Computed values

V4Mn3Cu (Im-3m), double counting: fixed, kelvin: 600 by PBEsol+DMFT at 600 K with a fixed double counting, paramagnetic => DMFT-calculated electronic gap of the paramagnet 0.0 eV, m*/m_band (DMFT) 1.3, electronic specific heat coefficient γ per formula unit from dynamical mean-field theory 10.7 mJ/(mol K²), DMFT long-time local moment along one axis in the paramagnetic state, maximum over sites 0.2 μB, largest unscreened (instantaneous) local moment along one axis within DMFT 2.02 μB
corundum-type manganese sesquioxide by r²SCAN+U => net magnetization 1.6 Bohr magnetons per atom
ThIrSn (P-62m) by r2SCAN meta-GGA => shear modulus 60 GPa, elastic modulus (E) 159 GPa
Ta2Os3Ir3 (P6_3/mmc) by r2SCAN meta-GGA => V/N 15 Å³ per atom